Simulation summary

According to r2SCAN, CuGaO3 (R-3) has a formation enthalpy of -1.28 eV atom⁻¹.

At the r2SCAN+rVV10 level, Rb2HgGeTe4 (I-42m, #121) shows a mean atomic volume of 34.8 Å3/atom.